LAK on r2SCAN geometries run on MgZnO2 (Pmc21) with Sb on 3.12% of the Mg sites (6.6×10²⁰ cm⁻³), ordered alloy, periodic array of neutral dopants, at the undoped r2SCAN lattice, no spin-orbit coupling (remark: not checked against measurements) finished: mean energy of the Sb p level in the conduction band relative to the VBM = 4.38 eV, bottom of the Sb p level in the conduction band (above the valence band edge) = 4.04 eV, upper bound of the Sb p resonance in the conduction band above the VBM = 4.95 eV, filling of the Sb p level in the conduction band = 0.0 %, share on Sb of the Sb p level in the conduction band = 33 %